{"formula": "[Ga(C2H3N3)(OH)(H2O)4]2+ cation in aqueous media", "case": "octahedral, singlet, ligand bound by 1 ring N, protonated at ring N; ligand, in any protonation state: 1,2,4-triazole", "xc": "ωB97M-V/SMD//B3LYP-D4 with no outer waters", "Ga charge in Knizia's intrinsic atomic orbital scheme [e]": 1.33, "intrinsic atomic orbital charge on the 1,2,4-triazole ligand [e]": 0.37, "net IAO charge on coordinated hydroxide [e]": -0.55, "average net charge per water ligand from IAO population analysis [e]": 0.21, "IAO charge on the most positive H [e]": 0.448}
{"formula": "aqueous [GaCl3(OH)]⁻", "case": "tetrahedral, singlet", "xc": "ωB97M-V/SMD//B3LYP-D4 with no outer waters", "Ga charge in Knizia's intrinsic atomic orbital scheme [e]": 0.92, "average IAO charge per Cl ligand [e]": -0.46, "net IAO charge on coordinated hydroxide [e]": -0.55, "IAO charge on the most positive H [e]": 0.395}
{"formula": "[GaCl3(H2O)] (solvent: water)", "case": "tetrahedral shape, 2S + 1 = 1", "xc": "ωB97M-V/SMD//B3LYP-D4 with no outer waters", "Ga charge in Knizia's intrinsic atomic orbital scheme [e]": 0.94, "average IAO charge per Cl ligand [e]": -0.40, "intrinsic atomic orbital (IAO) charge of the aqua ligand [e]": 0.26, "IAO charge on the most positive H [e]": 0.463}
{"formula": "[Ga(CN)(H2O)5]2+ cation in aqueous media", "case": "octahedral, singlet, ligand bound by 1 C; ligand, in any protonation state: cyanide", "xc": "ωB97M-V/SMD//B3LYP-D4 with no outer waters", "Ga charge in Knizia's intrinsic atomic orbital scheme [e]": 1.27, "sum of IAO partial charges over the atoms of the CN ligand [e]": -0.47, "average net charge per water ligand from IAO population analysis [e]": 0.24, "IAO charge on the most positive H [e]": 0.455}
{"formula": "[Ga(C2H8N2)2(H2O)2]3+ cation in aqueous media", "case": "octahedral, singlet, ligand bound by 4 amine N; ligand, in any protonation state: ethylenediamine", "xc": "ωB97M-V/SMD//B3LYP-D4 with no outer waters", "Ga charge in Knizia's intrinsic atomic orbital scheme [e]": 1.24, "mean intrinsic atomic orbital charge per ethylenediamine ligand [e]": 0.65, "average net charge per water ligand from IAO population analysis [e]": 0.23, "IAO charge on the most positive H [e]": 0.447}